First-principles data

Boltzmann transport at a constant relaxation time (r²SCAN's bands fitted to HSE06's, with spin-orbit coupling) gives ZnPo (F-43m) a complexity factor with 10²⁰ holes per cm³ at 300 K of 1.3.